{"compound": "SrHfF6", "space_group": "Cmme", "method": "DFT-r2SCAN", "frequency ω of the strongest infrared-active mode [cm^-1]": 462, "band strength A of the most intense IR absorption [km/mol]": 434, "sum of IR intensities [km/mol]": 2206, "max. polar LO freq. [cm^-1]": 581}
{"compound": "CuNbS3", "space_group": "Pnma, No. 62", "method": "DFT-r2SCAN", "frequency ω of the strongest infrared-active mode [cm^-1]": 158, "band strength A of the most intense IR absorption [km/mol]": 1285, "sum of IR intensities [km/mol]": 2361, "max. polar LO freq. [cm^-1]": 440}
{"compound": "normal spinel Mg2SnO4", "space_group": "Fd-3m, No. 227", "method": "DFT-r2SCAN", "frequency ω of the strongest infrared-active mode [cm^-1]": 390, "band strength A of the most intense IR absorption [km/mol]": 2542, "sum of IR intensities [km/mol]": 4280, "max. polar LO freq. [cm^-1]": 741}
{"compound": "ZnNiSnF6", "space_group": "P312, No. 149", "method": "r2SCAN+U and HSE06", "frequency ω of the strongest infrared-active mode [cm^-1]": 339, "band strength A of the most intense IR absorption [km/mol]": 799, "sum of IR intensities [km/mol]": 2779, "max. polar LO freq. [cm^-1]": 470}
{"compound": "NaBaScSi2O7", "space_group": "P21/m, No. 11", "method": "DFT-r2SCAN", "frequency ω of the strongest infrared-active mode [cm^-1]": 967, "band strength A of the most intense IR absorption [km/mol]": 1228, "sum of IR intensities [km/mol]": 9683, "max. polar LO freq. [cm^-1]": 1103}
{"compound": "Cu3VTe3S", "space_group": "R3m, No. 160", "method": "DFT-r2SCAN", "frequency ω of the strongest infrared-active mode [cm^-1]": 420, "band strength A of the most intense IR absorption [km/mol]": 150, "sum of IR intensities [km/mol]": 280, "max. polar LO freq. [cm^-1]": 425}
{"compound": "MgHg2CdSe4", "space_group": "I-42m, No. 121", "method": "r2SCAN+rVV10 and r2SCAN", "frequency ω of the strongest infrared-active mode [cm^-1]": 281, "band strength A of the most intense IR absorption [km/mol]": 413, "sum of IR intensities [km/mol]": 1672, "max. polar LO freq. [cm^-1]": 294}
{"compound": "InSiTe", "space_group": "R-3m, No. 166", "method": "r2SCAN+rVV10 and r2SCAN", "frequency ω of the strongest infrared-active mode [cm^-1]": 148, "band strength A of the most intense IR absorption [km/mol]": 171, "sum of IR intensities [km/mol]": 196, "max. polar LO freq. [cm^-1]": 289}